| compound | space group | theory | lowest zone-centre optic mode frequency (negative when imaginary) [1/cm] |
|---|---|---|---|
| BiLiO3 | R-3c, No. 167 | PBE | -154.0 |